First-principles data

1. reaction Al(N(CH3)2)3* → Al(N(CH3)2)2* + N(CH3)2* on Al/Ni-terminated NiAl(110) precovered with 3.0 (Cp) per nm², 1.64 nm² cell: harmonic transition-state theory on rev-vdW-DF2 (remark: this method missed its lab check on clean surfaces' barriers; the layer rearranges into a higher form than its reference, and a lower one may exist; may be too fast, as any rise to the separated fragments isn't counted) log₁₀ of the forward rate constant k_f (s⁻¹) at 200 °C -2.7, log₁₀ of the forward rate constant k_f (s⁻¹) at 300 °C -0.5, log₁₀ of the forward rate constant k_f (s⁻¹) at 400 °C 1.0, base-10 logarithm of the reaction probability per incident gas molecule at 300 °C, if not blocked by the layer -11.1
2. reaction AlH3(N(CH3)3)* → AlH3* + N(CH3)3* on Al/Rh-terminated RhAl(110) precovered with 3.0 CH2CHCH2 per nm², 1.01 nm² cell: harmonic transition-state theory on rev-vdW-DF2 (remark: this method missed its lab check on clean surfaces' barriers; only an estimate, as no saddle converged; may be too fast, as any rise to the separated fragments isn't counted) log₁₀ of the forward rate constant k_f (s⁻¹) at 200 °C 6.8, log₁₀ of the forward rate constant k_f (s⁻¹) at 300 °C 8.0, log₁₀ of the forward rate constant k_f (s⁻¹) at 400 °C 8.9, base-10 logarithm of the reaction probability per incident gas molecule at 300 °C, if not blocked by the layer 0.0